Calculated properties

With PBE0@PBE, we obtain for Ge3Si5 (Cmm2) (-1.6% uniaxial strain along [010]) a theoretical band gap of 1.36 eV.